DFT results

Formula; Symmetry; System; Functional; Magnetic moment [μB/atom]
Zn2In3MnS8; R-3m, no. 166; -; HSE; 0.29
NiCu; P63/mmc; (10-10) surface, 6.4 Å film; GGA-PBEsol; 0.21